DFT results

RuCoIrNiSi₈ (space group Pmm2) was studied in PBEsol (remark: doubtful: the cell and its end members may not have kept one structure), where its RuCo₂NiSi₈–RuIr₂NiSi₈ mixing energy (Pmmm endmembers as reference) equals 2.319 meV atom⁻¹.